First-principles data

crystal; symmetry; method; p-type doping limit above the G0W0 VBM [eV]; depth of the n-type pinning level below the G₀W₀ quasiparticle CBM [eV]
NaAgSb2; Pna21; r2SCAN for the defects, against the other code's G0W0 band edges; 0.44; -0.31